Computed values

monoclinic Ga5P4As (space group Cm) by DFT (r2SCAN) => hole mass (harmonic mean over directions) 0.208 m_e